First-principles data

Crystal  Space group  Case  Theory  Remark  Result
Zn4BeS5  I-4m2  holes  HSE06 + spin-orbit coupling  -  S at carrier concentration 1e+18 cm⁻³ and T = 300 K 528 μV/K; S at carrier concentration 1e+19 cm⁻³ and T = 300 K 334 μV/K; S at carrier concentration 1e+20 cm⁻³ and T = 300 K 162 μV/K; S at carrier concentration 1e+21 cm⁻³ and T = 300 K 44 μV/K
SrPO3F  P21/c  electrons  r²SCAN + spin-orbit coupling  -  S at carrier concentration 1e+18 cm⁻³ and T = 300 K -402 μV/K; S at carrier concentration 1e+19 cm⁻³ and T = 300 K -211 μV/K; S at carrier concentration 1e+20 cm⁻³ and T = 300 K -67 μV/K
GaRhS3  Pnma, No. 62  holes  r²SCAN + spin-orbit coupling  -  S at carrier concentration 1e+18 cm⁻³ and T = 300 K 602 μV/K; S at carrier concentration 1e+19 cm⁻³ and T = 300 K 407 μV/K; S at carrier concentration 1e+20 cm⁻³ and T = 300 K 232 μV/K; S at carrier concentration 1e+21 cm⁻³ and T = 300 K 100 μV/K
BaAgRhF6  P312  holes  r²SCAN + spin-orbit coupling  The holes are so heavy that they may hop rather than move in bands, which the calculation assumes  S at carrier concentration 1e+18 cm⁻³ and T = 300 K 832 μV/K; S at carrier concentration 1e+19 cm⁻³ and T = 300 K 633 μV/K; S at carrier concentration 1e+20 cm⁻³ and T = 300 K 434 μV/K; S at carrier concentration 1e+21 cm⁻³ and T = 300 K 233 μV/K
Pd3PtS4  P42/m, No. 84  holes  HSE06 + spin-orbit coupling  -  S at carrier concentration 1e+18 cm⁻³ and T = 300 K 610 μV/K; S at carrier concentration 1e+19 cm⁻³ and T = 300 K 412 μV/K; S at carrier concentration 1e+20 cm⁻³ and T = 300 K 224 μV/K; S at carrier concentration 1e+21 cm⁻³ and T = 300 K 61 μV/K
CuGaSe4Sn  I-4, No. 82  holes  HSE06 + spin-orbit coupling  -  S at carrier concentration 1e+18 cm⁻³ and T = 300 K 513 μV/K; S at carrier concentration 1e+19 cm⁻³ and T = 300 K 318 μV/K; S at carrier concentration 1e+20 cm⁻³ and T = 300 K 152 μV/K; S at carrier concentration 1e+21 cm⁻³ and T = 300 K 58 μV/K
AuBaGa  P213, No. 198  electrons  HSE06 + spin-orbit coupling  -  S at carrier concentration 1e+18 cm⁻³ and T = 300 K 10 μV/K; S at carrier concentration 1e+19 cm⁻³ and T = 300 K 10 μV/K; S at carrier concentration 1e+20 cm⁻³ and T = 300 K 10 μV/K; S at carrier concentration 1e+21 cm⁻³ and T = 300 K 1 μV/K
M-NbNdO4  -  electrons  r²SCAN + spin-orbit coupling  -  S at carrier concentration 1e+18 cm⁻³ and T = 300 K -605 μV/K; S at carrier concentration 1e+19 cm⁻³ and T = 300 K -410 μV/K; S at carrier concentration 1e+20 cm⁻³ and T = 300 K -234 μV/K; S at carrier concentration 1e+21 cm⁻³ and T = 300 K -101 μV/K
BaSc2F8  C2/m  electrons  r²SCAN + spin-orbit coupling  The electrons are so heavy that they may hop rather than move in bands, which the calculation assumes  S at carrier concentration 1e+18 cm⁻³ and T = 300 K -763 μV/K; S at carrier concentration 1e+19 cm⁻³ and T = 300 K -564 μV/K; S at carrier concentration 1e+20 cm⁻³ and T = 300 K -366 μV/K; S at carrier concentration 1e+21 cm⁻³ and T = 300 K -167 μV/K
AlAsS3  C2/m, No. 12  electrons  r²SCAN + spin-orbit coupling  -  S at carrier concentration 1e+18 cm⁻³ and T = 300 K -551 μV/K; S at carrier concentration 1e+19 cm⁻³ and T = 300 K -354 μV/K; S at carrier concentration 1e+20 cm⁻³ and T = 300 K -171 μV/K; S at carrier concentration 1e+21 cm⁻³ and T = 300 K -37 μV/K
O2PbPd  Imma, No. 74  electrons  HSE06 + spin-orbit coupling  -  S at carrier concentration 1e+18 cm⁻³ and T = 300 K -534 μV/K; S at carrier concentration 1e+19 cm⁻³ and T = 300 K -341 μV/K; S at carrier concentration 1e+20 cm⁻³ and T = 300 K -170 μV/K; S at carrier concentration 1e+21 cm⁻³ and T = 300 K -50 μV/K
Li2SnZn  Fm-3m, No. 225  electrons  HSE06 + spin-orbit coupling  -  S at carrier concentration 1e+18 cm⁻³ and T = 300 K 1 μV/K; S at carrier concentration 1e+19 cm⁻³ and T = 300 K 1 μV/K; S at carrier concentration 1e+20 cm⁻³ and T = 300 K 1 μV/K; S at carrier concentration 1e+21 cm⁻³ and T = 300 K 2 μV/K
double perovskite BiCs2F6Na  -  holes  HSE06 + spin-orbit coupling  The holes are so heavy that they may hop rather than move in bands, which the calculation assumes  S at carrier concentration 1e+18 cm⁻³ and T = 300 K 802 μV/K; S at carrier concentration 1e+19 cm⁻³ and T = 300 K 604 μV/K; S at carrier concentration 1e+20 cm⁻³ and T = 300 K 405 μV/K; S at carrier concentration 1e+21 cm⁻³ and T = 300 K 203 μV/K
Ba2LaZn2TaO8  P4/mmm  electrons  HSE06 + spin-orbit coupling  -  S at carrier concentration 1e+18 cm⁻³ and T = 300 K -456 μV/K; S at carrier concentration 1e+19 cm⁻³ and T = 300 K -258 μV/K; S at carrier concentration 1e+20 cm⁻³ and T = 300 K -74 μV/K
FSeY  P21/m, No. 11  holes  r²SCAN + spin-orbit coupling  -  S at carrier concentration 1e+18 cm⁻³ and T = 300 K 462 μV/K; S at carrier concentration 1e+19 cm⁻³ and T = 300 K 268 μV/K; S at carrier concentration 1e+20 cm⁻³ and T = 300 K 102 μV/K; S at carrier concentration 1e+21 cm⁻³ and T = 300 K 28 μV/K
monoclinic As2Co  -  electrons  HSE06 + spin-orbit coupling  -  S at carrier concentration 1e+18 cm⁻³ and T = 300 K -499 μV/K; S at carrier concentration 1e+19 cm⁻³ and T = 300 K -321 μV/K; S at carrier concentration 1e+20 cm⁻³ and T = 300 K -182 μV/K; S at carrier concentration 1e+21 cm⁻³ and T = 300 K -85 μV/K
In2S3  Imm2, No. 44  holes  r²SCAN + spin-orbit coupling  -  S at carrier concentration 1e+18 cm⁻³ and T = 300 K 601 μV/K; S at carrier concentration 1e+19 cm⁻³ and T = 300 K 403 μV/K; S at carrier concentration 1e+20 cm⁻³ and T = 300 K 212 μV/K; S at carrier concentration 1e+21 cm⁻³ and T = 300 K 53 μV/K
BiKO2  C2/c, No. 15  holes  r²SCAN + spin-orbit coupling  -  S at carrier concentration 1e+18 cm⁻³ and T = 300 K 591 μV/K; S at carrier concentration 1e+19 cm⁻³ and T = 300 K 394 μV/K; S at carrier concentration 1e+20 cm⁻³ and T = 300 K 206 μV/K; S at carrier concentration 1e+21 cm⁻³ and T = 300 K 78 μV/K
MgO3Zr  R3c, No. 161  holes  HSE06 + spin-orbit coupling  -  S at carrier concentration 1e+18 cm⁻³ and T = 300 K 848 μV/K; S at carrier concentration 1e+19 cm⁻³ and T = 300 K 649 μV/K; S at carrier concentration 1e+20 cm⁻³ and T = 300 K 451 μV/K; S at carrier concentration 1e+21 cm⁻³ and T = 300 K 254 μV/K
BaScSe2F  P4/mmm  electrons  r²SCAN + spin-orbit coupling  -  S at carrier concentration 1e+18 cm⁻³ and T = 300 K -419 μV/K; S at carrier concentration 1e+19 cm⁻³ and T = 300 K -228 μV/K; S at carrier concentration 1e+20 cm⁻³ and T = 300 K -80 μV/K; S at carrier concentration 1e+21 cm⁻³ and T = 300 K -24 μV/K
AlIn2P3  I-4m2, No. 119  holes  r²SCAN + spin-orbit coupling  -  S at carrier concentration 1e+18 cm⁻³ and T = 300 K 482 μV/K; S at carrier concentration 1e+19 cm⁻³ and T = 300 K 292 μV/K; S at carrier concentration 1e+20 cm⁻³ and T = 300 K 130 μV/K; S at carrier concentration 1e+21 cm⁻³ and T = 300 K 53 μV/K
CaYAgSe3  P21/m  electrons  HSE06 + spin-orbit coupling  -  S at carrier concentration 1e+18 cm⁻³ and T = 300 K -411 μV/K; S at carrier concentration 1e+19 cm⁻³ and T = 300 K -220 μV/K; S at carrier concentration 1e+20 cm⁻³ and T = 300 K -76 μV/K
C2Mg  P42/mnm, No. 136  electrons  HSE06 + spin-orbit coupling  -  S at carrier concentration 1e+18 cm⁻³ and T = 300 K -402 μV/K; S at carrier concentration 1e+19 cm⁻³ and T = 300 K -212 μV/K; S at carrier concentration 1e+20 cm⁻³ and T = 300 K -67 μV/K
defect chalcopyrite CdGa2S4  -  holes  r²SCAN + spin-orbit coupling  -  S at carrier concentration 1e+18 cm⁻³ and T = 300 K 677 μV/K; S at carrier concentration 1e+19 cm⁻³ and T = 300 K 479 μV/K; S at carrier concentration 1e+20 cm⁻³ and T = 300 K 286 μV/K; S at carrier concentration 1e+21 cm⁻³ and T = 300 K 118 μV/K